Compound & Space group & Case & Method & Ionization potential [eV] \\
\hline
As1 Ba1 H1 Mg1(11$\bar{2}$0) surface & P3m1 & t$_{film}$ = 4.5 Å & TASK & 3.22 \\